[OFR2] W2Mo2Ir3Pt [Cmm2, no. 35] (remark: doubtful: it includes the strain energy of another functional's geometry): formation energy = -0.3 eV atom⁻¹
[PET-OMat-S (machine-learned potential)] MgPt2Al [I4/mmm, no. 139]: G_VRH = 57.93 GPa, Hill Young's modulus E_H = 154.7 GPa, elastic stiffness constant C11 = 203.8 GPa, elastic stiffness constant C12 = 128.1 GPa, elastic stiffness constant C13 = 135.2 GPa, elastic stiffness constant C33 = 204.5 GPa
[EAM (force field)] Pt2Al3 [P-3m1, no. 164]: volume = 16 Å³/atom
[r2SCAN] Ca2AgGa [P4/mmm, no. 123]: ρ × λ parallel to the c axis = 12.44 10⁻¹⁶ Ω m²
[LDA] InGaPSb [Pmm2, no. 25]: formation energy = -0.1 eV atom⁻¹
[LDA] BaLaCuSe4 [I4mm, no. 107]: volume = 24 Å³/atom
[PBEsol] Ga2AlBN4 [P-42m], +0.75% biaxial strain in the (001) plane: volume = 10 Å³/atom
[rVV10] TiSi3O8 [Cmmm, no. 65]: volume = 9 Å³/atom
[HSE06] MgHg2Zn2Se5 [Imm2, no. 44]: density ρ = 6.023 g/cm3, avg. NN distance r_NN = 2.557 Å, cell parameter a = 4.186 Å, lattice constant b = 4.191 Å, unit cell dimension c = 29.89 Å, average distance from the Se site to its 4 nearest neighbors = 2.575 Å
[PBEsol] GdRhH6 [R-3m, no. 166]: formation energy = -0.5 eV atom⁻¹
[LDA] MgCuP [P63mc]: volume = 14 Å³/atom
[PBEsol+SOC] MoMn2O6 [P-31m] (remark: doubtful): density of states N(E) averaged over approximately E_F ± 0.2 eV = 0.497 states/eV per atom, maximum local spin moment = 2.243 μ_B, largest orbital moment magnitude on any atom = 0.062 μ_B
[r2SCAN+D3(BJ)-ATM] Al5P2As3 [I-4m2, no. 119], -2% biaxial strain in the (110) plane: theoretical energy band gap = 1.6 eV
[HSE06] Cs2MgI2Cl2 [I4/mmm]: CBM effective mass = 0.40 m_0
[MACE-MPA-0 (machine-learned potential)] Sr4ZnCdBi4 [Cm, no. 8], +1.2% biaxial strain in the (001) plane: minimum optical phonon frequency ω_min at the Γ point (imaginary modes negative) = 37.98 1/cm
[AM05] BaCaZn2Ge2 [P-3m1, no. 164]: density of states N(E) averaged over approximately E_F ± 0.2 eV = 0.190 states/eV per atom
[MACE-MPA-0 (machine-learned potential)] Y3SbBi2 [P-3m1]: elastic stiffness constant C44 = 43.40 GPa, Poisson's ratio (Voigt–Reuss–Hill average) = 0.255, v_L (polycrystal) = 3.657 km/s, transverse sound velocity v_t of the polycrystalline aggregate = 2.097 km/s, Debye temperature derived from elastic moduli = 220.0 K
[r2SCAN] ScAl2CNO [R-3m, no. 166], +1.5% uniaxial strain along [11-20]: average transverse strain = -0.350 %
[HISS] MgCu2GeTe2Se2 [Fmm2, no. 42]: volume = 25 Å³/atom
[r2SCAN+rVV10] TaZnGe2 [P4/mmm, no. 123]: volume = 16 Å³/atom
[SevenNet-l3i5 (machine-learned potential)] Y2Si2Se7 [C2/m, no. 12]: formation energy = -0.9 eV atom⁻¹
[HSE03] Ru2PtNi [Cmmm, no. 65], +2.4% biaxial strain in the (100) plane: volume = 14 Å³/atom
[r2SCAN] CsRb3Pd2Te4 [C2, no. 5]: average bond length from Cs to its 17 closest atoms = 4.186 Å, average bond length from Rb to its 17 closest atoms = 4.180 Å
[MACE-MPA-0 (machine-learned potential)] Cd2Y [Fd-3m, no. 227] (remark: without LO-TO splitting): highest-frequency Γ mode without LO–TO splitting = 143 1/cm